La2Co7 (R-3m) by r2SCAN meta-GGA => calculated density 8.25 g/cm3, energy relative to competing phases 91 meV per atom, atomization energy per atom 4.49 eV/atom, DOS at E_F 0.90 per eV per atom
tetragonal Cu2TlAs (I-42d) by r2SCAN+rVV10 => calculated density 8.06 g/cm3, energy relative to competing phases 216 meV per atom, atomization energy per atom 3.23 eV/atom, DOS at E_F 0.37 per eV per atom
monoclinic LaCo2AlO5 (P2_1/c) by r2SCAN+U => calculated density 5.73 g/cm3, energy relative to competing phases 83 meV per atom
monoclinic BaCaPd2O5 (P2_1) by r2SCAN meta-GGA => calculated density 6.07 g/cm3, energy relative to competing phases 67 meV per atom, atomization energy per atom 4.68 eV/atom
tetragonal EuTa2S6 (I4/mmm) by r2SCAN meta-GGA => calculated density 4.89 g/cm3, energy relative to competing phases 179 meV per atom, atomization energy per atom 5.21 eV/atom, DOS at E_F 0.42 per eV per atom
Nb5Co3 (P4/mmm) by r2SCAN meta-GGA => calculated density 8.51 g/cm3, energy relative to competing phases 95 meV per atom, atomization energy per atom 5.80 eV/atom, DOS at E_F 0.61 per eV per atom
BeCN2 (Pc) by r2SCAN meta-GGA => calculated density 2.20 g/cm3, energy relative to competing phases 5 meV per atom, atomization energy per atom 5.84 eV/atom
monoclinic KTmAgO2 (Pc) by r2SCAN meta-GGA => calculated density 7.21 g/cm3, energy relative to competing phases 48 meV per atom, DOS at E_F 0.05 per eV per atom